DFT results

Compound	Space group	System	Functional	E_f [eV atom⁻¹]	expt.
hexagonal ZrNi2Si	P6_3/mmc	-	GGA-PBE	-0.7	-
BaTiF5	Imma	-	r²SCAN	-3.8	-
PbBrF	P4/nmm	-	PBE0	-1.7	-
monoclinic Ti2ThRaO6	P2_1	-	r2SCAN+U	-3.4	-
cubic BiAuSr2	Fm-3m	-	r²SCAN	-1.0	-
orthorhombic MgTlCl3	Pnma	-	r²SCAN	-1.8	-
B1 ScN	-	spin-restricted	r²SCAN	-2.2	ScN (Fm-3m): formation enthalpy = -284.5 kJ/mol (single crystal, 298 K)
CsCuHfSe3	Cmcm	-	r²SCAN	-1.3	-
Pb3Te2Se	Imm2	-	r2SCAN+rVV10	-0.5	-
tetragonal OsW2Ta	P4_2/mmc	-	r²SCAN	-0.1	-
CsH2AsO4	Fdd2	-	GGA-PBEsol	-1.5	-
Cu3PS4	P-43m	-	r2SCANh	-0.4	-